r2SCAN+rVV10 predicts that Al1 Co1 Si1 [F$\bar{4}$3m, #216] has a density of states within about 0.2 eV of the Fermi level of 0.630 states/eV per atom, a mean Fermi velocity of 5.731 10⁵ m/s, a Drude plasma energy (mean over directions) of 6.827 eV and a resistivity times mean free path, ρλ (mean over directions) of 6.939 10⁻¹⁶ Ω m². DFT (PBEsol) gives Ba2SiSe5 [Cm] a bulk modulus of 31 GPa. r2SCAN meta-GGA gives Ag1 Cu1 In2 S4 [I$\bar{4}$, #82] (at 4 GPa) (remark: without LO-TO splitting) a top optical phonon of 343 cm⁻¹. r2SCAN+SOC gives diyttrium carbide [P$\bar{3}$m1, #164] an energy of formation of -0.4 eV per atom. DFT (PBEsol) gives Hf1 Mo1 [Fd$\bar{3}$m, #227] (remark: without LO-TO splitting) a top optical phonon of 186 cm⁻¹. PET-OMat-S (machine-learned potential) predicts that Zr2Ti2Pd3PtSi4 [Fmm2] has a volume of 18 Å³ per atom. r2SCAN meta-GGA gives Ag1 Ni1 Zr2 [Fm$\bar{3}$m, #225] a density of states within about 0.2 eV of the Fermi level of 1.287 states/eV per atom and a mean Fermi velocity of 3.125 10⁵ m/s. DFT (PBEsol) predicts that As2 Ba2 Ni1 Zn1 [P$\bar{6}$m2, #187] (remark: doubtful) has a resistivity from phonons at 300 K (in the basal plane) of 77.02 μΩ cm, a resistivity from phonons at 300 K (along c) of 601.6 μΩ cm, an electron-phonon coupling constant λ of 0.889 and an electrons' mean free path at 300 K of 3.019 nm. HSE06 hybrid DFT gives Cu1 Ti1 Zr2 [P4/mmm, #123] (remark: without LO-TO splitting) a top optical phonon of 244 cm⁻¹. HSE06 hybrid DFT gives Al3 As2 In1 P2 [P$\bar{4}$m2, #115] (+1% uniaxial strain along [110]) a calculated band gap of 2.0 eV. DFT (PBEsol) gives RuNi3Si8 [Pm-3m] a density of states within about 0.4 eV of the Fermi level of 0.243 states/eV per atom. SevenNet-0 (machine-learned potential) gives Ge6 Hf2 Ti1 [C222, #21] a bulk modulus of 102 GPa. MACE-MPA-0 (machine-learned potential) gives CrAg8 [I4/mmm] an elastic constant C44 of 45.69 GPa, a Poisson's ratio (Hill average) of 0.350, a longitudinal speed of sound in a polycrystal of 3.658 km/s, a transverse speed of sound in a polycrystal of 1.759 km/s and an elastic Debye temperature of 225.0 K. OFR2 predicts that Lu2 P4 Sc1 Zr1 [P2/m, #10] has a density of states within about 0.2 eV of the Fermi level of 0.216 states/eV per atom. WC predicts that Na3HF2 [Immm] (remark: doubtful) has a hole mass (harmonic mean over directions) of 3.372 m_e. r2SCAN meta-GGA gives Be1 Hg2 Te5 Zn2 [R3m, #160] a mean electron mass of 0.07 electron masses.